Calculations on AlZnAsSe [R3m] with r2SCAN with HSE06 band edges yield a p-type Fermi-level pinning energy relative to the valence band maximum of 0.35 eV and an n-type Fermi-level limit below the conduction band edge of 0.47 eV. Calculations on Cd₅TeS₄ [I4̄m2] with r2SCAN+rVV10 with HSE06 band edges yield a p-type Fermi-level pinning energy relative to the valence band maximum of -0.24 eV and an n-type Fermi-level limit below the conduction band edge of -0.56 eV. With r2SCAN with HSE06 band edges, we obtain for AuCuSe₄ [P2₁/m] a p-type Fermi-level pinning energy relative to the valence band maximum of -0.36 eV and an n-type Fermi-level limit below the conduction band edge of -0.28 eV. With r2SCAN+rVV10 with HSE06 band edges, we obtain for YBiSe3 [P21/m] a p-type Fermi-level pinning energy relative to the valence band maximum of 0.51 eV and an n-type Fermi-level limit below the conduction band edge of 0.33 eV. With r2SCAN with HSE06 band edges, we obtain for NiCa₄O₆ [R3̄c] (remark: only lower bounds) a p-type Fermi-level pinning energy relative to the valence band maximum of 1.14 eV and an n-type Fermi-level limit below the conduction band edge of 0.42 eV. With r2SCAN+rVV10 with HSE06 band edges, we obtain for CsLiHgTe2 [I-4m2] a p-type Fermi-level pinning energy relative to the valence band maximum of -0.11 eV and an n-type Fermi-level limit below the conduction band edge of 0.27 eV. Calculations on Ti₃Bi₆TeO₁₈ [P1] with r2SCAN with HSE06 band edges yield a p-type Fermi-level pinning energy relative to the valence band maximum of 1.84 eV and an n-type Fermi-level limit below the conduction band edge of 1.47 eV. Calculations on InMg₂AgSe₄ [Cm] with r2SCAN+rVV10 with HSE06 band edges yield a p-type Fermi-level pinning energy relative to the valence band maximum of 0.39 eV and an n-type Fermi-level limit below the conduction band edge of -0.03 eV. With r2SCAN with HSE06 band edges, we obtain for BeZnSe₂ [I4̄2d] a p-type Fermi-level pinning energy relative to the valence band maximum of -0.52 eV and an n-type Fermi-level limit below the conduction band edge of 0.85 eV. With r2SCAN+rVV10 with HSE06 band edges, we obtain for AlCdCuTe₃ [Cm] a p-type Fermi-level pinning energy relative to the valence band maximum of -0.10 eV and an n-type Fermi-level limit below the conduction band edge of 0.81 eV. With r2SCAN with HSE06 band edges, we obtain for iron diarsenide [Pnnm] a p-type Fermi-level pinning energy relative to the valence band maximum of -0.04 eV and an n-type Fermi-level limit below the conduction band edge of -0.63 eV. Calculations on cubic antiperovskite Ca₃GeO with r2SCAN with HSE06 band edges yield a p-type Fermi-level pinning energy relative to the valence band maximum of -1.06 eV and an n-type Fermi-level limit below the conduction band edge of -0.22 eV. With r2SCAN+rVV10 with HSE06 band edges, we obtain for MgPSeS₂ [C2/m] a p-type Fermi-level pinning energy relative to the valence band maximum of 0.36 eV and an n-type Fermi-level limit below the conduction band edge of 1.14 eV. Calculations on hexagonal rubidium magnesium trifluoride [P6₃/mmc] with r2SCAN with HSE06 band edges (remark: only lower bounds) yield a p-type Fermi-level pinning energy relative to the valence band maximum of 0.14 eV and an n-type Fermi-level limit below the conduction band edge of 0.71 eV. With r2SCAN with HSE06 band edges, we obtain for benitoite-type BaSi₄O₉ (remark: only lower bounds) a p-type Fermi-level pinning energy relative to the valence band maximum of 0.52 eV and an n-type Fermi-level limit below the conduction band edge of 0.67 eV. With r2SCAN with HSE06 band edges, we obtain for Ba3Y2O6 [I4/mmm] a p-type Fermi-level pinning energy relative to the valence band maximum of 0.80 eV and an n-type Fermi-level limit below the conduction band edge of 0.35 eV.